Simulation summary

Rb2BaPt2(CN)8 (space group P4/mmm)
functional: r2SCAN
mean on-site interatomic force constant (IFC) for Rb: 20 N/m
mean on-site interatomic force constant (IFC) for Ba: 76 N/m
mean on-site interatomic force constant (IFC) for Pt: 433 N/m
mean on-site interatomic force constant (IFC) for C: 746 N/m
mean on-site interatomic force constant (IFC) for N: 626 N/m

Ag2MoO4 (space group Fd-3m)
functional: r2SCAN
mean on-site interatomic force constant (IFC) for Ag: 45 N/m
mean on-site interatomic force constant (IFC) for Mo: 883 N/m
mean on-site interatomic force constant (IFC) for O: 213 N/m

CaN (space group C2/m)
functional: r2SCAN
mean on-site interatomic force constant (IFC) for Ca: 124 N/m
mean on-site interatomic force constant (IFC) for N: 234 N/m

Na3LiP2O7 (space group No. 20)
functional: r2SCAN
mean on-site interatomic force constant (IFC) for Na: 50 N/m
mean on-site interatomic force constant (IFC) for Li: 83 N/m
mean on-site interatomic force constant (IFC) for P: 1036 N/m
mean on-site interatomic force constant (IFC) for O: 348 N/m

CsCl-type SmTl
functional: r2SCAN
mean on-site interatomic force constant (IFC) for Sm: 73 N/m
mean on-site interatomic force constant (IFC) for Tl: 56 N/m

RuSbO4 (space group No. 109)
functional: r2SCAN
mean on-site interatomic force constant (IFC) for Ru: 483 N/m
mean on-site interatomic force constant (IFC) for Sb: 485 N/m
mean on-site interatomic force constant (IFC) for O: 244 N/m

MnTeSe4 (space group C2/m)
functional: r2SCAN+rVV10
mean on-site interatomic force constant (IFC) for Mn: 140 N/m
mean on-site interatomic force constant (IFC) for Te: 126 N/m
mean on-site interatomic force constant (IFC) for Se: 82 N/m

BaCaZnP2 (space group No. 36)
functional: r2SCAN+rVV10
mean on-site interatomic force constant (IFC) for Ba: 73 N/m
mean on-site interatomic force constant (IFC) for Ca: 71 N/m
mean on-site interatomic force constant (IFC) for Zn: 102 N/m
mean on-site interatomic force constant (IFC) for P: 105 N/m

pyrite-type ruthenium disulphide
functional: r2SCAN
mean on-site interatomic force constant (IFC) for Ru: 323 N/m
mean on-site interatomic force constant (IFC) for S: 239 N/m

YAlWO6 (space group No. 163)
functional: r2SCAN
mean on-site interatomic force constant (IFC) for Y: 177 N/m
mean on-site interatomic force constant (IFC) for Al: 304 N/m
mean on-site interatomic force constant (IFC) for W: 652 N/m
mean on-site interatomic force constant (IFC) for O: 246 N/m

RbUBr6 (rubidium hexabromouranate(V)) (space group No. 148)
functional: r2SCAN+rVV10
mean on-site interatomic force constant (IFC) for Rb: 11 N/m
mean on-site interatomic force constant (IFC) for U: 294 N/m
mean on-site interatomic force constant (IFC) for Br: 64 N/m

orthorhombic perovskite lead zirconium oxide (space group No. 55)
functional: r2SCAN
mean on-site interatomic force constant (IFC) for Pb: 95 N/m
mean on-site interatomic force constant (IFC) for Zr: 315 N/m
mean on-site interatomic force constant (IFC) for O: 151 N/m

LaZnAsSe (space group No. 166)
functional: r2SCAN+rVV10
mean on-site interatomic force constant (IFC) for La: 125 N/m
mean on-site interatomic force constant (IFC) for Zn: 64 N/m
mean on-site interatomic force constant (IFC) for As: 105 N/m
mean on-site interatomic force constant (IFC) for Se: 93 N/m

Ba3Se2S (space group No. 15)
functional: r2SCAN+rVV10
mean on-site interatomic force constant (IFC) for Ba: 70 N/m
mean on-site interatomic force constant (IFC) for Se: 62 N/m
mean on-site interatomic force constant (IFC) for S: 55 N/m

Li3SbO4 (lithium orthoantimonate) (space group No. 13)
functional: r2SCAN
mean on-site interatomic force constant (IFC) for Li: 56 N/m
mean on-site interatomic force constant (IFC) for Sb: 634 N/m
mean on-site interatomic force constant (IFC) for O: 212 N/m

L10 iron platinum
functional: r2SCAN
mean on-site interatomic force constant (IFC) for Fe: 116 N/m
mean on-site interatomic force constant (IFC) for Pt: 192 N/m

petzite Ag3AuTe2
functional: r2SCAN
mean on-site interatomic force constant (IFC) for Ag: 32 N/m
mean on-site interatomic force constant (IFC) for Au: 84 N/m
mean on-site interatomic force constant (IFC) for Te: 87 N/m

RhSbSe4 (space group No. 12)
functional: r2SCAN+rVV10
mean on-site interatomic force constant (IFC) for Rh: 256 N/m
mean on-site interatomic force constant (IFC) for Sb: 183 N/m
mean on-site interatomic force constant (IFC) for Se: 128 N/m

Gd3CdAlS7 (space group No. 173)
functional: r2SCAN
mean on-site interatomic force constant (IFC) for Gd: 108 N/m
mean on-site interatomic force constant (IFC) for Cd: 96 N/m
mean on-site interatomic force constant (IFC) for Al: 206 N/m
mean on-site interatomic force constant (IFC) for S: 116 N/m

CsAuSe3 (space group C2/c)
functional: r2SCAN+rVV10
mean on-site interatomic force constant (IFC) for Cs: 25 N/m
mean on-site interatomic force constant (IFC) for Au: 119 N/m
mean on-site interatomic force constant (IFC) for Se: 110 N/m

double perovskite La2MgIrO6
functional: r2SCAN
mean on-site interatomic force constant (IFC) for La: 157 N/m
mean on-site interatomic force constant (IFC) for Mg: 179 N/m
mean on-site interatomic force constant (IFC) for Ir: 614 N/m
mean on-site interatomic force constant (IFC) for O: 173 N/m

CoC2N4H2 (cobalt hydrogencyanamide) (space group No. 58)
functional: r2SCAN
mean on-site interatomic force constant (IFC) for Co: 153 N/m
mean on-site interatomic force constant (IFC) for C: 921 N/m
mean on-site interatomic force constant (IFC) for N: 611 N/m
mean on-site interatomic force constant (IFC) for H: 254 N/m

CoTeO3 (cobalt tellurite) (space group No. 62)
functional: r2SCAN+U
mean on-site interatomic force constant (IFC) for Co: 138 N/m
mean on-site interatomic force constant (IFC) for Te: 425 N/m
mean on-site interatomic force constant (IFC) for O: 183 N/m

CaZn2As2 (space group No. 164)
functional: r2SCAN
mean on-site interatomic force constant (IFC) for Ca: 68 N/m
mean on-site interatomic force constant (IFC) for Zn: 76 N/m
mean on-site interatomic force constant (IFC) for As: 128 N/m